Bi2Ge3O9 (No. 176), Si-on-O substitution (Si_O) (next to 1 Ge), 1 in 18 by HSE => lattice constant a 7.132 Å, lattice constant c 10.75 Å, mean distance from the doped site to its nearest neighbour 1.848 Å, change in volume per atom 7.891 %